{"formula": "scandium rhodium phosphide (ScRh6P4)", "sg": "P-6m2, No. 187", "xc": "r2SCAN meta-GGA", "atomic volume [Å^3/atom]": 14}
{"formula": "K2Sr2Ir2O9", "sg": "P-3m1", "xc": "r2SCAN meta-GGA", "total magnetic moment per atom [μB/atom]": 0.0}
{"formula": "magnesium vanadium oxide (MgVO2)", "sg": "R-3m, No. 166", "xc": "DFT (PBE)", "mass density [g/cm³]": 4.43, "cohesive energy (E_coh) [eV/atom]": 5.32}
{"formula": "Ba3Ac2Sb2Se3", "sg": "R3m, No. 160", "case": "compare: mixture", "xc": "DFT (PBE)", "volume per atom (PBE) [Å^3/atom]": 38.07, "ΔEf (PBE) [eV/atom]": -1.701}
{"formula": "calcium actinium fluoride (CaAcF5)", "sg": "I41md, No. 109", "xc": "r2SCAN meta-GGA", "total magnetic moment per atom [μB/atom]": 0.0}
{"formula": "EuCuSeF", "sg": "P4/nmm", "xc": "r2SCAN+rVV10", "total magnetic moment per atom [μB/atom]": 1.8}
{"formula": "chromium uranium nitride (CrU2N2)", "sg": "I4/mmm, No. 139", "xc": "r2SCAN meta-GGA", "formation energy per atom [eV/atom]": -1.1}
{"formula": "thallium iron chloride (Tl3Fe2Cl9)", "sg": "P-3m1, No. 164", "xc": "PBE+U", "site magnetic moment (max.) [Bohr magnetons]": 3.86, "magnetization [T]": 0.00, "energy advantage of parallel spin alignment over the best alternative arrangement [meV per magnetic atom]": -82}
{"formula": "KBa3MgSb3", "sg": "Pm", "xc": "HSE06 hybrid DFT", "theoretical energy band gap [eV]": 1.4}
{"formula": "SmMnB2", "sg": "Pnma", "case": "compare: mixture", "xc": "DFT (PBEsol)", "remark": "4f levels left out", "volume calculated with the PBEsol functional [Å^3/atom]": 11.73, "PBEsol formation energy [eV/atom]": -0.371}
{"formula": "CeNb5O14", "sg": "P21/m", "xc": "r2SCAN meta-GGA", "atomic volume [Å^3/atom]": 14}
{"formula": "ThAsSe", "sg": "P4/nmm, No. 129", "xc": "r2SCAN+rVV10", "total magnetic moment per atom [μB/atom]": 0.0}
{"formula": "terbium titanium boride (Tb2TiB6)", "sg": "P6/mmm, No. 191", "xc": "DFT (PBE)", "remark": "4f moments left out", "total magnetic moment per atom [μB/atom]": 0.0}
{"formula": "SbPO4", "sg": "P21/m, No. 11", "xc": "r2SCAN+rVV10", "mass density [g/cm³]": 4.46, "cohesive energy (E_coh) [eV/atom]": 5.02, "experiment": "density = 4.45 g/cm³ (X-ray density)"}
{"formula": "RaCO3", "sg": "P63mc", "xc": "HSE06 hybrid DFT", "atomic volume [Å^3/atom]": 17}
{"formula": "cesium mercury chloride (CsHgCl3)", "sg": "P3121, No. 152", "xc": "r2SCAN+rVV10", "theoretical energy band gap [eV]": 1.5}